DFT results

According to r²SCAN, hexagonal Hf6MnSn2 (P-62m) has a states at the Fermi level per eV per atom of its element (Hf 5d) of 0.74, a states at the Fermi level per eV per atom of its element (Mn 3d) of 0.47, a states at the Fermi level per eV per atom of its element (Sn 5s) of 0.006 and a states at the Fermi level per eV per atom of its element (Sn 5p) of 0.19.
According to r²SCAN, Mg6Rh5Pd (Cmmm) has a mean Bader charge (Mg) of 1.58 e, a mean Bader charge (Rh) of -1.61 e and a mean Bader charge (Pd) of -1.43 e.
According to r²SCAN, hexagonal LiPrGe (P-62m) has a states at the Fermi level of 0.023 per eV per atom.
At the HSE level, orthorhombic Cs2MoO2F4 (Cmc21) shows a computed least direct gap of 5.28 eV and a computed band gap with spin-orbit coupling of 5.26 eV.
At the r²SCAN level, tetragonal CsAgF3 (I4/mcm) shows an elastic constant (C11) of 59.7 GPa, an elastic constant (C12) of 26.1 GPa, an elastic constant (C13) of 33.7 GPa, an elastic constant (C33) of 122 GPa, an elastic constant (C44) of 19.0 GPa and an elastic constant (C66) of 18.9 GPa.
According to r2SCAN shifted to the HSE06 gap, orthorhombic La3GaO6 (Cmc21) has a refractive index at long wavelengths of 1.94, an electronic permittivity of 3.78, a refractive index at 589 nm of 1.98, a birefringence at long wavelengths of 0.017, a birefringence at 589 nm of 0.018 and a Abbe number of 41.
At the r²SCAN level, orthorhombic CeOs2B2 (Fddd) shows a magnetisation of 0.074 T and a spin polarisation at Fermi level of 66 %.
According to r²SCAN, orthorhombic MnIr3 (Pmmn) has a magnetic moment of 0.00 μB/atom.
At the r²SCAN level, tetragonal ZrCu4Zn5 (P4/mmm) shows a width of hyperbolic range of 0.00 eV and a mean interband ε2 from 800 to 2500 nm of 44.
At the r2SCAN+rVV10 level, hexagonal La2NiBeI (P-6m2) shows a resistivity times mean free path along worst axis of 537 ×10⁻¹⁶ Ω m² and a spin polarisation of current of -34 %.
According to r2SCAN+rVV10, trigonal Cs3Rb2KAs2 (P3m1) has a volume of 43.5 Å³/atom.
According to r2SCAN+rVV10, monoclinic C8H3F2MnO5 (P21/c) has an electrons per atom (filled shells, O 2p) of 4.4, a band centre from the valence band top (filled shells, O 2p) of -6.03 eV, an electrons per atom (filled shells, F 2p) of 5.4 and a band centre from the valence band top (filled shells, F 2p) of -5.15 eV.